Simulation summary

- BaMn₂Pb₂ (I4/mmm): r²SCAN total magnetic moment per atom 0.00 Bohr magnetons per atom
- Mn₃FeB₃C (Pm), +1.6% biaxial strain in the (001) plane: r²SCAN total magnetic moment per atom 1.07 Bohr magnetons per atom
- MnAuCoGe (F-43m), on the lattice of MnRhCoGe: GGA-PBEsol total magnetic moment per atom 1.02 Bohr magnetons per atom
- Mn₂IrCo₂CuAl₂ (P4̄m2), P-4m2 order with 100% unlike pairs: r²SCAN total magnetic moment per atom 1.19 Bohr magnetons per atom
- K2IrF6 (P-3m1): r²SCAN total magnetic moment per atom 0.11 Bohr magnetons per atom
- Sr₂IrInO₆ (C2/m), +1.5% biaxial strain in the (001) plane, other dimensions held: HSE total magnetic moment per atom 0.20 Bohr magnetons per atom
- Y₂CoNi₃Si₄ (P4̄m2), +1.5% biaxial strain in the (100) plane: r²SCAN total magnetic moment per atom 0.08 Bohr magnetons per atom
- USiS (P4/nmm): LDA (VWN) total magnetic moment per atom 0.50 Bohr magnetons per atom